DFT results

GaVMn2 in Fm-3m by DFT (r2SCAN) => mean Bader basin volume (Mn) 13.5 Å³, mean Bader basin volume (V) 12.2 Å³, mean Bader basin volume (Ga) 16.1 Å³
SnRhNiHf in F-43m by DFT (r2SCAN) => mean Bader basin volume (Hf) 13.1 Å³, mean Bader basin volume (Ni) 14.1 Å³, mean Bader basin volume (Rh) 19.2 Å³, mean Bader basin volume (Sn) 17.9 Å³
Pd2HfIn in Fm-3m by DFT (r2SCAN) => mean Bader basin volume (Pd) 19.7 Å³, mean Bader basin volume (Hf) 13.6 Å³, mean Bader basin volume (In) 17.1 Å³
Ba2Pd7In12 in P-6 by DFT (r2SCAN) => mean Bader basin volume (Ba) 26.6 Å³, mean Bader basin volume (Pd) 22.7 Å³, mean Bader basin volume (In) 21.1 Å³
Ag3Te2Cl in P-1 by r²SCAN+rVV10 => mean Bader basin volume (Ag) 21.2 Å³, mean Bader basin volume (Te) 31.9 Å³, mean Bader basin volume (Cl) 24.5 Å³
ordered Ba0.2Ca0.8Ag in P4/mmm by DFT (r2SCAN) => mean Bader basin volume (Ba) 29.1 Å³, mean Bader basin volume (Ca) 15.3 Å³, mean Bader basin volume (Ag) 35.2 Å³
Mo4Zr9S in P6_3/mmc by DFT (r2SCAN) => mean Bader basin volume (Zr) 19.1 Å³, mean Bader basin volume (Mo) 22.7 Å³, mean Bader basin volume (S) 22.2 Å³
Sr3Y4S8 in C2/m by r²SCAN+rVV10 => mean Bader basin volume (Sr) 17.5 Å³, mean Bader basin volume (Y) 15.6 Å³, mean Bader basin volume (S) 32.0 Å³
SrCdSn2Cl8 in P-1 by r²SCAN+rVV10 => mean Bader basin volume (Sr) 19.5 Å³, mean Bader basin volume (Cd) 16.3 Å³, mean Bader basin volume (Sn) 23.8 Å³, mean Bader basin volume (Cl) 32.3 Å³
K2AgPuCl8 in P-1 by r²SCAN+U => mean Bader basin volume (K) 21.8 Å³, mean Bader basin volume (Ag) 21.5 Å³, mean Bader basin volume (Pu) 18.1 Å³, mean Bader basin volume (Cl) 34.0 Å³
Ga3AuSr2Ge4 in P-4m2 by DFT (r2SCAN) => mean Bader basin volume (Sr) 19.4 Å³, mean Bader basin volume (Au) 25.7 Å³, mean Bader basin volume (Ga) 19.2 Å³, mean Bader basin volume (Ge) 23.5 Å³
Ac2SrH8 in Immm by DFT (r2SCAN) => mean Bader basin volume (Sr) 18.7 Å³, mean Bader basin volume (Ac) 23.4 Å³, mean Bader basin volume (H) 10.4 Å³
Sr2Pt3Al5 in Ibam by DFT (r2SCAN) => mean Bader basin volume (Sr) 17.8 Å³, mean Bader basin volume (Pt) 34.9 Å³, mean Bader basin volume (Al) 11.6 Å³
Al2Ba2Ge2P in C2/m by DFT (r2SCAN) => mean Bader basin volume (Ba) 28.4 Å³, mean Bader basin volume (Al) 9.7 Å³, mean Bader basin volume (Ge) 39.4 Å³, mean Bader basin volume (P) 33.1 Å³
Rh6NiCr2 in Fmmm by DFT (r2SCAN) => mean Bader basin volume (Cr) 9.6 Å³, mean Bader basin volume (Ni) 11.0 Å³, mean Bader basin volume (Rh) 14.8 Å³
C12H14O4S3 in P-1 by r²SCAN+rVV10 => mean Bader basin volume (C) 10.2 Å³, mean Bader basin volume (H) 6.3 Å³, mean Bader basin volume (O) 17.7 Å³, mean Bader basin volume (S) 13.0 Å³
Ir6Ti2B in P4/mmm by DFT (r2SCAN) => mean Bader basin volume (Ti) 8.9 Å³, mean Bader basin volume (Ir) 17.0 Å³, mean Bader basin volume (B) 4.6 Å³
Rh2VNb in P4/mmm by DFT (r2SCAN) => mean Bader basin volume (Nb) 13.2 Å³, mean Bader basin volume (V) 10.4 Å³, mean Bader basin volume (Rh) 17.7 Å³
CuCoS2O8 in P2_1/c by r²SCAN+U => mean Bader basin volume (Cu) 10.1 Å³, mean Bader basin volume (Co) 9.2 Å³, mean Bader basin volume (S) 3.4 Å³, mean Bader basin volume (O) 13.9 Å³
BiCmS3 in Pnma by DFT (r2SCAN) => mean Bader basin volume (Bi) 22.6 Å³, mean Bader basin volume (Cm) 19.5 Å³, mean Bader basin volume (S) 26.5 Å³
Au5RhY6 in Immm by DFT (r2SCAN) => mean Bader basin volume (Y) 15.4 Å³, mean Bader basin volume (Rh) 28.6 Å³, mean Bader basin volume (Au) 29.9 Å³
In5Cu2Ba in Immm by DFT (r2SCAN) => mean Bader basin volume (Ba) 28.4 Å³, mean Bader basin volume (Cu) 18.1 Å³, mean Bader basin volume (In) 25.1 Å³
BaCo2Ga6Al3 in P6/mmm by DFT (r2SCAN) => mean Bader basin volume (Ba) 26.3 Å³, mean Bader basin volume (Co) 20.8 Å³, mean Bader basin volume (Ga) 19.2 Å³, mean Bader basin volume (Al) 8.2 Å³
ordered AuIn0.5Ga1.5 in P-4m2 by DFT (r2SCAN) => mean Bader basin volume (Au) 25.1 Å³, mean Bader basin volume (In) 20.1 Å³, mean Bader basin volume (Ga) 17.0 Å³
PdLa6Se5 in C2/m by r²SCAN+rVV10 => mean Bader basin volume (La) 23.4 Å³, mean Bader basin volume (Pd) 34.5 Å³, mean Bader basin volume (Se) 32.6 Å³
ZnTmCsS3 in Cmcm by r²SCAN+rVV10 => mean Bader basin volume (Cs) 36.1 Å³, mean Bader basin volume (Tm) 14.1 Å³, mean Bader basin volume (Zn) 12.7 Å³, mean Bader basin volume (S) 31.1 Å³
Cu2BS3 in Cc by DFT (r2SCAN) => mean Bader basin volume (Cu) 12.6 Å³, mean Bader basin volume (B) 4.0 Å³, mean Bader basin volume (S) 20.6 Å³
MgMnZn4 in F-43m by DFT (r2SCAN) => mean Bader basin volume (Mg) 6.1 Å³, mean Bader basin volume (Mn) 16.5 Å³, mean Bader basin volume (Zn) 17.1 Å³
V3GeC in Cmcm by DFT (r2SCAN) => mean Bader basin volume (V) 10.1 Å³, mean Bader basin volume (Ge) 18.5 Å³, mean Bader basin volume (C) 10.8 Å³
Ba2PaS5H in Cmc2_1 by r²SCAN+rVV10 => mean Bader basin volume (Ba) 25.9 Å³, mean Bader basin volume (Pa) 19.3 Å³, mean Bader basin volume (H) 5.3 Å³, mean Bader basin volume (S) 30.4 Å³
In6Pd3Ba2 in P-62m by DFT (r2SCAN) => mean Bader basin volume (Ba) 27.5 Å³, mean Bader basin volume (Pd) 26.4 Å³, mean Bader basin volume (In) 25.7 Å³
BaGeTeO6 in P-31c by DFT (r2SCAN) => mean Bader basin volume (Ba) 25.9 Å³, mean Bader basin volume (Ge) 6.2 Å³, mean Bader basin volume (Te) 8.7 Å³, mean Bader basin volume (O) 15.2 Å³